bare monoclinic-phase ZrO2 (-111) substrate, surface Zr atom (bonded to 6 O, and to O of the adsorbate; 1.3 Å below the adsorbate-free surface's top heavy atom) beside intact adsorbed H2O2, coverage 0.75 × 10¹⁴ cm⁻²; HSE06 ΔSCF on r²SCAN+rVV10 geometries (remark: its lab check passed, but had no case like this; at best metastable, as a reacted form is lower; less sure for a transition metal in a compound); Zr 3d5/2 relative binding energy (substrate line set to zero): 0.04 eV